Calculated properties

## YGaGe [P3m1]
r2SCAN results
E$_{f}$: -0.73 eV atom⁻¹